Calculated properties

rev-vdW-DF2 predicts that SbB3P2As2 (P3m1) (using the AlB3P2As2 cell parameters) has a density of states within about 0.2 eV of the Fermi energy of 0.343 states/eV per atom.